[hybrid DFT (HSE06)] Mg3Zn2CdCl6 (C2/m) (remark: doubtful: the cells may differ in a second way, such as a distortion that only some of them made, so their differences needn't come from the stated change): calculated band gap = 0.8 eV